When TlCuSe (space group P4/nmm) is calculated with HSE06, the calculated smallest direct gap is 1.46 eV.
When LuAuSe₂ (space group Pnma, no. 62) is calculated with HSE06, the calculated smallest direct gap is 2.42 eV.
We ran HSE06 on AlSiCN (space group P3m1, no. 156) and found that its calculated smallest direct gap is 5.40 eV, its mass density is 3.25 g/cm3 and its decomposition energy (negative if stable) is 35 meV/atom.
When AuS₂At (space group C2/m, no. 12) is calculated with HSE06, the calculated smallest direct gap is 1.11 eV.